Simulation summary

Crystal  Space group  Theory  Remark  Result
Zn2BeMgTe4  R3m, no. 160  PET-OMAD-S (machine-learned potential)  -  C44 17.27 GPa; isotropic Poisson ratio (VRH) 0.307; longitudinal wave velocity of the polycrystalline aggregate 3.819 km/s; polycrystalline transverse sound velocity 2.016 km/s; θD from the mean sound velocity 221.7 K
Sn2AuZr  P4/mmm, no. 123  DFT-PBEsol  -  C44 38.76 GPa
Ba2CoZnO2Se2  P3m1  SevenNet-0 (machine-learned potential)  not the ground state  C44 20.20 GPa; isotropic Poisson ratio (VRH) 0.336; longitudinal wave velocity of the polycrystalline aggregate 3.651 km/s; polycrystalline transverse sound velocity 1.812 km/s; θD from the mean sound velocity 209.3 K
GaPd5Se  P4/mmm, no. 123  PET-MAD-S 1.6 (machine-learned potential)  -  C44 53.83 GPa; isotropic Poisson ratio (VRH) 0.341; longitudinal wave velocity of the polycrystalline aggregate 4.315 km/s; polycrystalline transverse sound velocity 2.118 km/s; θD from the mean sound velocity 281.8 K
ordered Cs0.5K2.5Bi  P3m1, no. 156  PET-MAD-S 1.6 (machine-learned potential)  -  C44 5.70 GPa; isotropic Poisson ratio (VRH) 0.246; longitudinal wave velocity of the polycrystalline aggregate 2.441 km/s; polycrystalline transverse sound velocity 1.416 km/s; θD from the mean sound velocity 129.1 K
TlAsTe2  R3m, no. 160  PET-OMAD-S (machine-learned potential)  -  C44 24.17 GPa; isotropic Poisson ratio (VRH) 0.317; longitudinal wave velocity of the polycrystalline aggregate 2.749 km/s; polycrystalline transverse sound velocity 1.424 km/s; θD from the mean sound velocity 153.6 K
PtAg8  I4/mmm  MACE-MPA-0 (machine-learned potential)  -  C44 44.86 GPa; isotropic Poisson ratio (VRH) 0.352; longitudinal wave velocity of the polycrystalline aggregate 3.503 km/s; polycrystalline transverse sound velocity 1.673 km/s; θD from the mean sound velocity 215.2 K
VCoSi  P-62m  MACE-MPA-0 (machine-learned potential)  -  C44 144.8 GPa; isotropic Poisson ratio (VRH) 0.309; longitudinal wave velocity of the polycrystalline aggregate 7.024 km/s; polycrystalline transverse sound velocity 3.691 km/s; θD from the mean sound velocity 536.6 K
Ca2Sr2Sb2S  I4/mmm, no. 139  PET-OMat-S (machine-learned potential)  -  C44 17.46 GPa; isotropic Poisson ratio (VRH) 0.228; longitudinal wave velocity of the polycrystalline aggregate 4.284 km/s; polycrystalline transverse sound velocity 2.542 km/s; θD from the mean sound velocity 260.5 K
CsCO3  R-3c, no. 167  SevenNet-l3i5 (machine-learned potential)  -  C44 4.00 GPa; isotropic Poisson ratio (VRH) 0.395; longitudinal wave velocity of the polycrystalline aggregate 2.568 km/s; polycrystalline transverse sound velocity 1.070 km/s; θD from the mean sound velocity 124.3 K
TiP2O6F2  P-3, no. 147  SevenNet-l3i5+D3(BJ) (machine-learned potential)  -  C44 18.42 GPa; isotropic Poisson ratio (VRH) 0.143
InAsO4  I41/amd  PET-OMAD-S (machine-learned potential)  -  C44 58.22 GPa; isotropic Poisson ratio (VRH) 0.325; longitudinal wave velocity of the polycrystalline aggregate 6.064 km/s; polycrystalline transverse sound velocity 3.089 km/s; θD from the mean sound velocity 445.7 K